Relaxed structures from a DFT study of Ir(MeCp)(cod) adsorbed on Ir(111) precovered with 5.0 O per nm²

They can include metastable forms and reference structures, such as a clean host or a free molecule. Learned potentials proposed many of the starting structures, and made any amorphous part.

A slab (C14H19Ir151O8), relaxed in rev-vdW-DF2 with the first 100 atoms held:
192
Lattice="13.643 0 0 -6.8215 11.8152 0 0 0 32.5" pbc="T T F"
Ir 1.364 0.788 6
Ir 4.093 0.788 6
Ir 6.821 0.788 6
Ir 9.55 0.788 6
Ir 12.279 0.788 6
Ir 0 3.151 6
Ir 2.729 3.151 6
Ir 5.457 3.151 6
Ir 8.186 3.151 6
Ir 10.914 3.151 6
Ir -1.364 5.514 6
Ir 1.364 5.514 6
Ir 4.093 5.514 6
Ir 6.822 5.514 6
Ir 9.55 5.514 6
Ir -2.729 7.877 6
Ir 0 7.877 6
Ir 2.729 7.877 6
Ir 5.457 7.877 6
Ir 8.186 7.877 6
Ir -4.093 10.24 6
Ir -1.364 10.24 6
Ir 1.364 10.24 6
Ir 4.093 10.24 6
Ir 6.822 10.24 6
Ir 0 0 8.228
Ir 2.729 0 8.228
Ir 5.457 0 8.228
Ir 8.186 0 8.228
Ir 10.914 0 8.228
Ir -1.364 2.363 8.228
Ir 1.364 2.363 8.228
Ir 4.093 2.363 8.228
Ir 6.822 2.363 8.228
Ir 9.55 2.363 8.228
Ir -2.729 4.726 8.228
Ir 0 4.726 8.228
Ir 2.729 4.726 8.228
Ir 5.457 4.726 8.228
Ir 8.186 4.726 8.228
Ir -4.093 7.089 8.228
Ir -1.364 7.089 8.228
Ir 1.364 7.089 8.228
Ir 4.093 7.089 8.228
Ir 6.821 7.089 8.228
Ir -5.457 9.452 8.228
Ir -2.729 9.452 8.228
Ir 0 9.452 8.228
Ir 2.729 9.452 8.228
Ir 5.457 9.452 8.228
Ir 0 1.575 10.456
Ir 2.729 1.575 10.456
Ir 5.457 1.575 10.456
Ir 8.186 1.575 10.456
Ir 10.914 1.575 10.456
Ir -1.364 3.938 10.456
Ir 1.364 3.938 10.456
Ir 4.093 3.938 10.456
Ir 6.822 3.938 10.456
Ir 9.55 3.938 10.456
Ir -2.729 6.301 10.456
Ir 0 6.301 10.456
Ir 2.729 6.301 10.456
Ir 5.457 6.301 10.456
Ir 8.186 6.301 10.456
Ir -4.093 8.665 10.456
Ir -1.364 8.665 10.456
Ir 1.364 8.665 10.456
Ir 4.093 8.665 10.456
Ir 6.821 8.665 10.456
Ir -5.457 11.027 10.456
Ir -2.729 11.027 10.456
Ir 0 11.027 10.456
Ir 2.729 11.027 10.456
Ir 5.457 11.027 10.456
Ir 1.364 0.788 12.684
Ir 4.093 0.788 12.684
Ir 6.821 0.788 12.684
Ir 9.55 0.788 12.684
Ir 12.279 0.788 12.684
Ir 0 3.151 12.684
Ir 2.729 3.151 12.684
Ir 5.457 3.151 12.684
Ir 8.186 3.151 12.684
Ir 10.914 3.151 12.684
Ir -1.364 5.514 12.684
Ir 1.364 5.514 12.684
Ir 4.093 5.514 12.684
Ir 6.822 5.514 12.684
Ir 9.55 5.514 12.684
Ir -2.729 7.877 12.684
Ir 0 7.877 12.684
Ir 2.729 7.877 12.684
Ir 5.457 7.877 12.684
Ir 8.186 7.877 12.684
Ir -4.093 10.24 12.684
Ir -1.364 10.24 12.684
Ir 1.364 10.24 12.684
Ir 4.093 10.24 12.684
Ir 6.822 10.24 12.684
Ir 2.728 0.018 14.912
Ir 5.458 0.002 14.882
Ir 10.917 0.017 14.898
Ir 4.093 2.349 14.927
Ir -1.352 2.366 14.905
Ir 1.36 2.368 14.878
Ir 6.821 2.38 14.905
Ir 9.537 2.356 14.902
Ir -2.722 4.737 14.906
Ir 0 4.727 14.929
Ir 2.724 4.729 14.888
Ir 5.44 4.72 14.909
Ir 8.199 4.719 14.904
Ir -1.365 7.084 14.881
Ir 1.363 7.081 14.886
Ir 4.108 7.097 14.918
Ir 6.82 7.089 14.881
Ir 9.536 7.081 14.908
Ir -2.715 9.443 14.912
Ir 2.717 9.438 14.905
Ir -5.44 9.463 14.924
Ir -0.009 9.459 14.922
Ir 5.456 9.451 14.881
Ir 1.377 11.807 14.907
Ir 6.81 11.803 14.908
Ir -0.02 1.545 17.131
Ir 5.469 1.581 17.132
Ir 8.183 1.577 17.117
Ir 10.918 1.589 17.103
Ir 4.09 3.928 17.112
Ir 9.562 3.934 17.123
Ir -1.316 3.965 17.141
Ir 6.826 3.952 17.116
Ir -2.764 6.301 17.128
Ir 2.78 6.33 17.072
Ir 8.168 6.285 17.117
Ir 4.103 8.622 17.142
Ir -4.134 8.684 17.133
Ir 1.351 8.662 17.097
Ir 6.865 8.687 17.074
Ir -5.46 10.986 17.129
Ir -2.721 11.031 17.078
Ir 0.009 11.038 17.118
Ir 2.744 11.021 17.109
Ir 5.432 11.016 17.11
Ir 2.787 1.55 17.213
Ir 1.325 3.991 17.168
Ir 0.031 6.243 17.166
Ir 5.423 6.331 17.151
Ir -1.352 8.724 17.217
O 1.32 0.736 18.442
O 2.7 3.233 18.448
O 10.936 3.167 18.447
O -2.8 7.872 18.439
O 6.828 0.796 18.472
O 6.794 5.526 18.451
O 0.061 7.818 18.456
O 4.086 10.21 18.458
H 1.058 10.201 19.632
H 9.678 0.622 19.652
H 12.02 0.705 19.793
H 3.125 8.507 20.363
C 10.058 0.898 20.643
C 0.924 10.209 20.713
C 11.57 0.845 20.79
H 6.251 0.036 20.998
H 8.283 2.07 20.961
H 1.979 7.336 21.048
H 5.298 10.591 21.091
H 11.946 1.813 21.153
C 2.549 8.255 21.266
C 9.217 1.735 21.43
C 0.068 11.091 21.442
C 1.616 9.359 21.631
C 5.19 11.502 21.702
H 10.224 3.518 22.114
H 3.251 8.03 22.081
Ir 2.174 11.511 22.096
H 6.187 11.704 22.14
C 9.729 2.624 22.542
C 0.191 10.78 22.838
C 4.181 11.21 22.792
C 1.187 9.747 22.959
H 8.858 2.993 23.106
H 11.728 2.017 23.198
H 4.271 10.21 23.232
C 10.68 1.881 23.504
C 10.36 0.392 23.595
H -0.354 11.248 23.652
H 1.503 9.271 23.885
H 10.596 2.324 24.508
H 10.002 0.058 24.576
